Compound & Space group & Functional & Formation energy per atom [eV/atom] \\
\hline
Ca3 O7 Zr2 & I4/mmm & r2SCAN & -3.4 \\
Y7Al24CrO48 & C2 & r2SCAN & -3.4 \\
Cr1 V2 W1 & Immm & r2SCAN & 0.0 \\
CaMgZn & Amm2 & r2SCAN & -0.2 \\